Simulation summary

* TmCo₄B (thulium cobalt boride) (space group P6/mmm): r2SCAN volume per atom 12 A^3/atom
* Cu8 Fe2 O21 P4 (space group C2/m): r2SCAN+U volume per atom 12 A^3/atom
* Ca₂AlTiO₆ (calcium aluminum titanium oxide) (space group C2/m): r2SCAN volume per atom 11 A^3/atom
* BaZnMn2F8 (space group P2/m): r2SCAN+U volume per atom 14 A^3/atom
* YNiRuSi₂ (yttrium nickel ruthenium silicide) (space group I4̄m2): r2SCAN volume per atom 16 A^3/atom
* Li2CuAsO4 (space group Pmn21): r2SCAN volume per atom 11 A^3/atom
* LaNi₂Pd₃ intermetallic (space group P6/mmm): r2SCAN volume per atom 17 A^3/atom
* K₄Y₃NpSe₈ (potassium yttrium neptunium selenide) (space group R3̄m): r2SCAN+rVV10 volume per atom 29 A^3/atom
* CaAu₄In₂Al intermetallic (space group R3̄m): r2SCAN volume per atom 21 A^3/atom
* Ba₈Au₂O (barium gold oxide) (space group C2/m): r2SCAN+rVV10 volume per atom 44 A^3/atom
* BaMg2AuSi (space group I4mm): r2SCAN volume per atom 24 A^3/atom
* VNi₂Pt₈ intermetallic (space group C2/m): r2SCAN volume per atom 14 A^3/atom